At the r2SCAN+rVV10 level, an unsupported (111) thin film of fluorite-structured CeO₂ (Fm-3m) with 6 cation layers (1×2, bare, 2 Gd for Ce and 1 O vacancy per cell (102 Å²), dopants in the cation layer just beneath the outermost one) (remark: this method missed its lab check) shows an energy of segregation from the middle of the film (negative if exothermic) of -0.159 eV per Gd.
According to r2SCAN+rVV10, an isolated slab with 6 metal-atom layers built from bulk P21/c ZrO₂ in the (1̄11) orientation (H₂O coverage of 2 per face, 2 Gd in place of Zr and 1 missing O per 44 Å² cell, dopants in the second cation plane from the surface) (remark: this method missed its lab check) has an energy of segregation from the middle of the film (negative if exothermic) of -0.244 eV per Gd.